We ran DFT-PBEsol on a lead atom occupying an indium lattice site (site 4 of 4) in ordered In$_{0.8}$Al$_{0.2}$As$_{0.2}$Sb$_{0.8}$ in P1 (on 1 of 12 sublattice sites) (remark: doubtful) and found that its energy of substitution is 0.86 eV.
When Cl substituting for S (5-fold site) in LaAuS2 in Pbcm (1 in 16) is calculated with MACE-MPA-0 (machine-learned potential), the energy of substitution is -0.60 eV.
When Zn substituting for Ni in Ba6NiCu in P-31c (1 in 4) is calculated with DFT-PBEsol, the energy of substitution is 0.00 eV.
We ran hybrid DFT (HSE06) on a nitrogen atom occupying a carbon lattice site in HfZrC in P3m1 (on 1 of 9 sublattice sites) and found that its energy of substitution is -1.76 eV.
When a copper atom occupying an iron lattice site in Li$_{2}$FeSiO$_{4}$ in Pmn2$_{1}$ (on 1 of 4 sublattice sites) is calculated with optB88-vdW (remark: doubtful: it includes the strain energy of another functional's geometry), the energy of substitution is 0.19 eV.
When Re substituting for Al (site 1 of 2) in CaAl2O4 in P21/m (1 in 8) is calculated with r2SCAN+rVV10, the energy of substitution is 7.26 eV.
We ran hybrid DFT (HSE06) on an aluminum atom occupying a gallium lattice site in AgCd$_{2}$GaSe$_{4}$ in Pm (on 1 of 4 sublattice sites) (remark: doubtful: it includes the strain energy of another functional's geometry) and found that its energy of substitution is -0.73 eV.
We ran DFT (LDA) on a bromine atom occupying a phosphorus lattice site in zinc-blende GaP (on 1 of 16 sublattice sites) (remark: doubtful: it includes the strain energy of another functional's geometry) and found that its energy of substitution is 1.92 eV.
We ran MACE-MPA-0+D3(BJ) (machine-learned potential) on an iodine atom occupying a tellurium lattice site in ordered In$_{0.25}$Ga$_{0.75}$Te$_{0.25}$Se$_{0.75}$ in P3m1 (on 1 of 4 sublattice sites) and found that its energy of substitution is -0.33 eV.
When Pb substituting for As in Ti2NiAs in P-1 (1 in 8) is calculated with r2SCAN+SOC (remark: doubtful: it includes the strain energy of another functional's geometry), the energy of substitution is 2.98 eV.
When a tungsten atom occupying a scandium lattice site (12-fold site) in Sc$_{4}$O in Pm$\bar{3}$m (on 1 of 32 sublattice sites) is calculated with DFT-PBEsol, the energy of substitution is 0.30 eV.
When an aluminum atom occupying a zinc lattice site in Ca$_{3}$Pt$_{7}$Zn$_{2}$ in C2/m (on 1 of 6 sublattice sites) is calculated with hybrid DFT (HSE06) (remark: doubtful: it includes the strain energy of another functional's geometry), the energy of substitution is -1.12 eV.
We ran PET-OMat-S (machine-learned potential) on a zirconium atom occupying a scandium lattice site (site 2 of 4) in YSc$_{4}$InN$_{6}$ in Pm (on 1 of 16 sublattice sites) and found that its energy of substitution is -0.21 eV.
We ran hybrid DFT (HSE06) on Al substituting for B (site 2 of 2) in CuB4O7 in Cmcm (1 in 16) (remark: doubtful: it includes the strain energy of another functional's geometry) and found that its energy of substitution is -0.08 eV.
We ran hybrid DFT (HSE06) on a cobalt atom occupying a platinum lattice site in PtNi$_{3}$CuAl$_{3}$ in P4mm (on 1 of 4 sublattice sites) (remark: doubtful: it includes the strain energy of another functional's geometry) and found that its energy of substitution is 2.00 eV.
We ran PET-OMat-S (machine-learned potential) on a lead atom occupying a tin lattice site in Ag$_{3}$In$_{4}$Sn in P3m1 (on 1 of 4 sublattice sites) and found that its energy of substitution is 0.08 eV.